HSE06 hybrid DFT gives MgZn2Te3 (space group P3m1) a min. optical phonon freq. at Γ (imag. as negative) of 37.50 cm-1.
DFT (PBEsol) predicts that SnO2 (space group C2/m) has a min. optical phonon freq. at Γ (imag. as negative) of 84.14 cm-1.
PET-MAD-S 1.6 (machine-learned potential) predicts that LaPdPb2Si (space group I4mm) has a min. optical phonon freq. at Γ (imag. as negative) of 53.84 cm-1.
DFT (PBEsol) gives SrPb2Bi (space group P4/mmm) a min. optical phonon freq. at Γ (imag. as negative) of 39.02 cm-1.
MACE-MPA-0 (machine-learned potential) predicts that Na2TlTaSe4 (space group I-42m) has a min. optical phonon freq. at Γ (imag. as negative) of -30.84 cm-1.
DFT (PBEsol) gives SrGa2Si2 (space group P-3m1) a min. optical phonon freq. at Γ (imag. as negative) of 27.42 cm-1.
DFT (PBEsol) gives rock-salt VC (space group Fm-3m) (+3.38% shear strain between [110] and [001]) a min. optical phonon freq. at Γ (imag. as negative) of 570.9 cm-1.
HSE06 hybrid DFT predicts that Ag3Si2 (space group R-3m) has a min. optical phonon freq. at Γ (imag. as negative) of 49.80 cm-1.
r2SCAN meta-GGA predicts that ordered Ga0.5Al0.5As0.25Sb0.75 (space group P3m1) (biaxially strained by +2% in the (11-20) plane, cell otherwise fixed) has a min. optical phonon freq. at Γ (imag. as negative) of 42.63 cm-1.
DFT (PBEsol) gives In2Ga3P4As (space group R3m) a min. optical phonon freq. at Γ (imag. as negative) of 37.38 cm-1.
r2SCAN meta-GGA gives MgCdZn4O6 (space group P3m1) a min. optical phonon freq. at Γ (imag. as negative) of 36.41 cm-1, an orientation-averaged phonon thermal conductivity at 300 K of 14.24 W/(m·K), a phonon thermal conductivity κph in the plane normal to c at 300 K of 18.54 W/(m·K) and an average κL at 300 K (isotopically pure) of 15.21 W/(m·K).
GFN1-xTB (tight binding) gives B4P3N (space group Imm2) a min. optical phonon freq. at Γ (imag. as negative) of -197.0 cm-1.